Task: estimate the HSE result for substitutional Mn on the Si site (MnSi) in β-silicon nitride (charge -2, spin 5/2, about Cs symmetry, nucleus: Si with 4 N at 1.65 to 1.76 Å, 3.04 Å from the atom with the most spin, mean of 2 alike) (remark: the isotropic part lacks core polarization).
Answer: Si-29 contact hyperfine constant -4.49 MHz and axial component b of the ²⁹Si hyperfine tensor (A∥ = a + 2b) -0.54 MHz

Q: What does DD-PBE0 on HSE06 geometries give for an interstitial As atom (As_i) in diamond cubic silicon (charge 0, spin 1/2, about Cs symmetry, nucleus: Si with 4 Si at 2.36 to 2.39 Å, 3.04 Å from the atom with the most spin, mean of 2 alike) (remark: the isotropic part lacks core polarization)?
A: The Si-29 contact hyperfine constant is -64.1 MHz and the axial component b of the ²⁹Si hyperfine tensor (A∥ = a + 2b) is -1.32 MHz.

Q: What does DD-PBE0 on HSE06 geometries give for the vacancy–P complex (VC–PSi) in 4H-silicon carbide [No. 186] (4H polytype, charge +2, spin 1/2, on the quasi-cubic site of C and the quasi-cubic site of Si, about C3v symmetry, nucleus: Si with 4 C at 1.87 to 1.93 Å, 3.05 Å from the atom with the most spin, mean of 3 alike) (remark: the isotropic part lacks core polarization)?
A: The Si-29 contact hyperfine constant is -23.3 MHz and the axial component b of the ²⁹Si hyperfine tensor (A∥ = a + 2b) is -3.77 MHz.

Task: estimate the DD-PBE0 on HSE06 geometries result for a vacant O site (VO) in sinoite (disilicon dinitride oxide) (charge -1, spin 1/2, about C1 symmetry, nucleus: Si with 1 O at 1.64 Å and 3 N at 1.72 to 1.74 Å, 3.18 Å from the atom with the most spin) (remark: the isotropic part lacks core polarization).
Answer: Si-29 contact hyperfine constant -57.9 MHz and axial component b of the ²⁹Si hyperfine tensor (A∥ = a + 2b) -2.16 MHz

Q: What does r2SCAN on HSE06 geometries give for Pt on Si's site in α-quartz SiO2 [P3221] (charge +1, spin 1/2, about C2 symmetry, nucleus: Si with 4 O at 1.60 to 1.62 Å, 5.63 Å from the atom with the most spin, mean of 2 alike) (remark: the ground state is unsure; the isotropic part lacks core polarization)?
A: The Si-29 contact hyperfine constant is 0.82 MHz and the axial component b of the ²⁹Si hyperfine tensor (A∥ = a + 2b) is -0.15 MHz.

Task: estimate the HSE result for a vacancy of Si in zinc-blende SiGe [F-43m] (an ordered alloy, charge -1, spin 3/2, about Td symmetry, nucleus: Si with 4 Ge at 2.40 to 2.42 Å, 2.42 Å from the atom with the most spin, mean of 12 alike) (remark: the isotropic part lacks core polarization).
Answer: Si-29 contact hyperfine constant -7.55 MHz and axial component b of the ²⁹Si hyperfine tensor (A∥ = a + 2b) -1.92 MHz